When gaseous W(CO)4(thf) (name: tetracarbonyl(tetrahydrofuran)tungsten) is calculated with ωB97X-D3(BJ), the maximum bond angle θ(C-W-O) is 137 °. We ran harmonic transition-state theory on RPBE//rev-vdW-DF2 on RhH(CO)4(ads) → Rh(CO)4(ads) + H(ads) on Rh(111) at a H precoverage of 9.9 nm⁻² (A = 1.01 nm²) (remark: may be too fast, as any rise to the separated fragments isn't counted) and found that its log10 of the reactive sticking probability at 300 °C, assuming no blocking by the layer is 0.0. We ran B3LYP-D4/C-PCM on the fourth intermediate in the aqueous oxidation of the Si-H bond of SiH(NH2)2-H (a cluster model of hydrogen-rich nitride or polysilazane) by H2O2 (3 further explicit waters, etchant at 1 mol/L, multistep oxidation; at this point: adduct) and found that its interatomic distance r(Si-H) for the bond to the departing group is 1.506 Å. When a Pb-on-In substitution (Pb(In)) in indium gallium zinc oxide (space group R3m, #160) (ordered model, q = +1, n_def = 1×10²⁰ cm⁻³, without phonon-carrier scattering) is calculated with PBEsol (partly with r2SCAN force constants) + T-matrix and Boltzmann transport (remark: the same calculation in r2SCAN missed its lab check on dopants that give free carriers; the defect's scattering is probably a little low; the real, disordered material conducts heat much less well), the average rate of phonon scattering by defects at 0.5 THz is 0.016 ns⁻¹, the average rate of phonon scattering by defects at 1 THz is 0.27 ns⁻¹, the average rate of phonon scattering by defects at 1.5 THz is 1.9 ns⁻¹, the average rate of phonon scattering by defects at 2 THz is 36 ns⁻¹, the average rate of phonon scattering by defects at 3 THz is 30 ns⁻¹ and the average rate of phonon scattering by defects at 4 THz is 41 ns⁻¹. We ran r2SCAN on HSE06 geometries on Nb on Si's site in beta-Si3N4 (space group P63/m) (charge -1, spin 1, about Cs symmetry, nucleus: Si with 4 N at 1.69 to 1.75 Å, 3.34 Å from the atom with the most spin, mean of 2 alike) (remark: the isotropic part lacks core polarization) and found that its ²⁹Si isotropic hyperfine coupling constant is -20.1 MHz and its silicon-29 dipolar hyperfine coupling constant (A∥ − A_iso)/2 is -0.79 MHz. We ran HSE06+D3(BJ) on a missing Mo atom near the interface between an amorphous SiO2 overlayer and monolayer MoS2 (distance 3.1 Å from interface 2 into the MoS2 monolayer, site bonded to 6 S atoms) (remark: one site in one model; the carrier is trapped on other atoms nearby; this method missed its lab check) and found that its defect level (-1/-2) above the valence band edge of monolayer MoS2 is 1.52 eV, its (-1/-2) transition level below the conduction band minimum of monolayer MoS2 is 0.60 eV, its (-1/-2) charge transition level above the VBM of amorphous SiO2 is 4.30 eV and its (-1/-2) charge transition level below the CBM of amorphous SiO2 is 3.17 eV. When a complex of a Mg-on-Hf substitution and a Cu interstitial defect (Mg(Hf)–Cu(i)) in monoclinic hafnium dioxide (charge +2, spin 1/2, about C1 symmetry, nucleus: O with 2 Hf at 2.12 to 2.17 Å and 1 Mg at 2.15 Å, with the most spin) is calculated with r2SCAN on HSE06 geometries (remark: in a test radical the isotropic part was over 25% off the all-electron value), the isotropic ¹⁷O hyperfine constant A_iso is -82.8 MHz and the anisotropic part b of the ¹⁷O hyperfine interaction (A∥ = a_iso + 2b) is -105 MHz. When an O atom (bonded to 2 In and 1 Ga; 2.98 Å from the defect) at an O vacancy holding one H (charge -1; as H on metal; the missing O was bonded to 2 In and 1 Ga; nearest metals Ga at 1.8 Å, In at 2.0 Å, In at 2.4 Å, In at 3.4 Å and In at 3.5 Å) in amorphous In-Ga mixed oxide with a molar In-to-Ga ratio of 2:1 is calculated with LAK on r2SCAN geometries (remark: such values missed their lab check; a learned potential made the glass; it may ionize in a larger cell; metals trap two of the electrons, and in HSE06 such forms are almost never as stable as charge +1; includes a lasting rearrangement of the glass), the oxygen-17 quadrupolar coupling C_Q is 3.52 MHz. When the reaction AlH(CH3)2* → AlH(CH3)* + CH3* on Al-terminated θ-CuAl2(001) precovered with 2.2 hfac per nm² (1.83 nm² cell, hfac: hexafluoroacetylacetonate) is calculated with harmonic transition-state theory on rev-vdW-DF2 (remark: this method missed its lab check on clean surfaces' barriers; counts from the reactant's rearranged layer; the search may have missed a lower arrangement of the layer), the log10 of the reactive sticking probability at 300 °C, assuming no blocking by the layer is 0.0. We ran optB88-vdW//rev-vdW-DF2 on the surface reaction SiH2Cl2_ad → SiHCl2_ad + H_ad on Si-terminated TaSi2(10-12) in the presence of 6.5 coadsorbed I per nm² (A = 1.53 nm²) (remark: the same calculation in rev-vdW-DF2 missed its lab check on clean surfaces' barriers; the surface itself rearranges; an adsorbed state may be short-lived; it may split as it lands; the barrier may be too high, as the path starts above the reactants' lowest state; the layer rearranges into a higher form than its reference, and a lower one may exist; the search may have missed a lower arrangement of the layer) and found that its barrier height from the adsorbed reactant to the transition state is 2.83 eV. When the reaction Ga(CH3)3(g) → Ga(CH3)2* + CH3* (dissociative adsorption; Ga(CH3)2 goes to the As atom and CH3 to the Ga atom) at two bonded surface atoms (bare Ga and bare As) on clean GaAs(111)A-2×2 (1.66 nm² cell) is calculated with transition-state theory on r2SCAN+rVV10 (remark: this method missed its lab check on barriers), the log10 of the gas-surface reaction rate in s⁻¹ per free site at a reactant gas pressure of 1 Torr and 400 °C is 2.9, the log10 of the gas-surface reaction rate in s⁻¹ per free site at a reactant gas pressure of 1 Torr and 550 °C is 2.2, the log10 of the gas-surface reaction rate in s⁻¹ per free site at a reactant gas pressure of 1 Torr and 700 °C is 1.7, the base-10 logarithm of the rate constant (s⁻¹) at 400 °C, with the adsorbed state as the initial state is 10.8, the base-10 logarithm of the rate constant (s⁻¹) at 550 °C, with the adsorbed state as the initial state is 10.9 and the base-10 logarithm of the rate constant (s⁻¹) at 700 °C, with the adsorbed state as the initial state is 10.9. When the etch step (*CH2)2(*O)SiF + HF(g) + H2O(g) → (*CH2)2SiF2 + *OH + H2O(g) (HF breaking the Si-O back bond, with H2O as the proton's relay; CH2 in place of two of the site's O neighbours) on α-cristobalite SiO2(101) surface with 4.9 single silanols/nm² (in-plane cell area of 1.63 nm²) is calculated with rev-vdW-DF2//r2SCAN+rVV10 (remark: r2SCAN+rVV10 missed its lab check on barriers; a higher saddle may lie on the way; a lower path may exist; the saddle covers only a later part of the step; the saddle covers only part of the step), the E_a,rev (from adsorbed products) is 1.60 eV. We ran r2SCAN on HSE06 geometries on a complex of a Mg-on-Ti substitution and an O vacancy defect (Mg(Ti)–Vac(O)) in rutile (titania) (charge -1, spin 1/2, about C1 symmetry, nucleus: Mg with 5 O at 1.95 to 2.04 Å, part of the defect, 3.38 Å from the atom with the most spin) (remark: the isotropic part lacks core polarization) and found that its ²⁵Mg isotropic hyperfine coupling constant is 0.00 MHz and its anisotropic ²⁵Mg hyperfine coupling constant b (A∥ = a + 2b) is -0.07 MHz. We ran r2SCAN ΔSCF on r2SCAN+rVV10 geometries on a surface Ru atom (bonded to 2 H and 9 Ru; level with the adsorbate-free surface's top heavy atom) beside reacted Hf(OEt)4 (turned into C8H21HfO4 (with H from the slab, on Ru)) on H/Ru(0001) (1 ML, fcc hollow) (adsorption density 0.63 nm⁻²) (remark: its lab check passed, but had no case like this; other products may be lower) and found that its Ru 3d5/2 binding energy (referenced to the Fermi level, calibrated to one measured line) is 279.78 eV, its Ru 3d5/2 CLS relative to the substrate component is -0.22 eV, its initial-state Ru 3d5/2 chemical shift referenced to the substrate signal is -0.11 eV and its Ru 3d5/2 core-level shift from the substrate line (final-state part only) is -0.11 eV. We ran r²SCAN on Br hopping between interstitial positions in zinc blende gallium(III) phosphide (path: the lowest for long-range travel, charge +1) (remark: not checked against measurements) and found that its energy barrier to migration with the cell volume changed hydrostatically by -1.5% is 1.063 eV, its energy barrier to migration with the cell volume changed hydrostatically by +1.5% is 0.994 eV, its lowest migration barrier over all orientations under -2% biaxial strain in the (001) plane is 0.891 eV, its lowest migration barrier over all orientations under +2% biaxial strain in the (001) plane is 0.897 eV, its migration energy at -1% strain under uniaxial stress along [110], most favorable orientation is 1.058 eV and its migration energy at +1% strain under uniaxial stress along [110], most favorable orientation is 1.066 eV. We ran vdW-DF2 on AlMe2(OiPr) adsorbed on W(110), with half a layer of O in threefold hollows (2×1) (molecularly adsorbed at 0.88 per nm²) (remark: at best metastable, as a reacted form is lower in r2SCAN+rVV10) and found that its shortest adsorbate–surface O–W distance is 2.17 Å. When cleavage on the (110) plane of AlSb (space group F-43m) (cut between atomic planes 2.18 Å apart, with Al and Sb outermost on both sides) is calculated with r²SCAN, the cleavage stress σ at an opening of 0.15 Å (unrelaxed) is 5.89 GPa, the cleavage stress σ at an opening of 0.3 Å (unrelaxed) is 9.68 GPa, the cleavage stress σ at an opening of 0.45 Å (unrelaxed) is 11.9 GPa, the cleavage stress σ at an opening of 0.6 Å (unrelaxed) is 12.8 GPa, the cleavage stress σ at an opening of 0.7 Å (unrelaxed) is 13.0 GPa and the cleavage stress σ at an opening of 0.8 Å (unrelaxed) is 12.9 GPa. We ran HSE06 on In_Si close to the interface of the a-SiO2/a-InGaZnO4 heterostructure, model no. 2 (d = 3.0 Å from interface 1 into a-SiO2, local coordination 4 × O) (remark: one site in one model; involves a charge at which the stack's own anions bond to each other; this method missed its lab check; includes rebonding) and found that its ΔQ between the relaxed geometries of charge states +1 and -1 is 13.3 amu^½ Å. We ran RPBE//r2SCAN+rVV10 on the reaction O-H* + InMe3 → O-InMe2* + CH4 (first ligand exchange) on hydroxylated hexagonal La2O3(0001) with a surface OH concentration of 10.0 × 10¹⁴ cm⁻² (surface supercell of 1.20 nm²) (remark: not checked against measurements) and found that its E_ads before reaction (negative = bound) is -0.40 eV and its reaction energy ΔE, separated reactants → separated products, at the most favorable site found is -1.15 eV. We ran LAK on r2SCAN geometries on an O atom (bonded to 4 Zn; 3.23 Å from the defect) at an O vacancy (charge +2; the missing O was bonded to 4 Zn; nearest metals Zn at 2.1 Å, Zn at 2.6 Å, Zn at 2.7 Å, Zn at 2.8 Å and Zn at 3.4 Å) in amorphous Ga-Zn mixed oxide with a molar Ga-to-Zn ratio of 1:5 (remark: such values missed their lab check; a learned potential made the glass) and found that its oxygen-17 quadrupolar coupling C_Q is 1.70 MHz. When a complex of a Zn-on-Al substitution and a H interstitial defect (Zn(Al)–H(i)) in α-aluminium oxide (space group R-3c, #167) (net spin moment: 2 μB for charge +2, 1 μB for charge +1) is calculated with HSE06 (remark: it has rearranged away from the named sites; one vibration describes it poorly; from an extrapolated curve; such barriers missed their lab check, and real ones can be far lower), the hole capture barrier from Marcus theory (initial charge state +1) is 0.16 eV. We ran CCSD(T)//ωB97X-D3(BJ) on the gas-phase dissociative ionization e⁻ + Ag(Me-amd) → Ag + Me-amd⁺ (rearranged) + 2 e⁻ (Me-amd: N,N'-dimethylacetamidinato) (remark: not checked against measurements) and found that its E_th (thermochemical, 0 K) is 10.26 eV. When an In atom (bonded to 5 O; 3.97 Å from the defect) at an O vacancy with one H 2.2 Å away (charge -1; as H on metal; the missing O was bonded to 2 In and 1 Zn; the metals nearest to the vacant site are In at 1.6 Å, Zn at 1.7 Å, In at 2.4 Å, Ga at 3.3 Å and In at 3.5 Å) in amorphous indium gallium zinc oxide with an atomic ratio of In:Ga:Zn = 3:1:1 is calculated with LAK on r2SCAN geometries (remark: such values missed their lab check, which had only other elements; a learned potential made the glass; it may ionize in a larger cell; metals trap two of the electrons, and in HSE06 such forms are almost never as stable as charge +1), the ¹¹⁵In NMR quadrupolar coupling parameter C_Q is 238 MHz. When Si substituted for Al at the metastable coincidence heterointerface between Al-terminated (001)-oriented θ-CuAl2 and N-terminated (0001)-oriented WC-prototype TaN (substituting for Al 3.6 Å from the interface plane, one solute atom per 1.08 nm², matched at 3:15 surface cells, rotated by 15°, TaN strained by 0.1% and -3.7%) is calculated with r²SCAN (remark: not checked against measurements; an idealized interface, with no sites tried inside the TaN; the clean interface may be only metastable; a lower structure may exist), the ΔE_seg from a substitutional site in bulk CuAl2 (negative = attractive) is -0.31 eV.